We ran r²SCAN+rVV10 on cubic Ba₄Zr₃SnO₁₂ (Im3̄m) (remark: doubtful: it includes the strain energy of another functional's geometry) and found that its formation energy is -3.42 eV/atom.